First-principles data

With one-shot HSE06 on r2SCAN+rVV10 orbitals and geometries, we obtain for a vacuum-separated Hf₀.₅Zr₀.₅O₂ (100) slab containing 6 cation planes and constructed from the non-centrosymmetric orthorhombic structure (space group Pca2_1) (polar axis c, Hf and Zr in alternate planes, 1×2 cell, bare, doped with 1 Ca for Hf and 1 O vacancy per 51 Å² cell, dopants in the outermost cation layer at the face with the lower vacuum level before doping) (remark: the same calculation in r2SCAN+rVV10 missed its lab check; the doped film is only metastable with the dopants in the middle; includes a rearrangement of a face with the dopants in the middle) a segregation energy of calcium relative to the middle of the film, negative if favourable of -1.240 eV per Ca.

With PBEsol on r2SCAN+rVV10 geometries, we obtain for a free-standing (100) film of 6 cation layers cut from polar orthorhombic (Pca21) ZrO2 (polar axis c, 1×2 cell, bare, doped with 1 Ca for Zr and 1 O vacancy per 51 Å² cell, dopants in the second cation layer) (remark: the same calculation in r2SCAN+rVV10 missed its lab check; the doped film is only metastable with the dopants in the middle; includes a rearrangement of a face with the dopants in the middle) a segregation energy of calcium relative to the middle of the film, negative if favourable of -0.496 eV per Ca.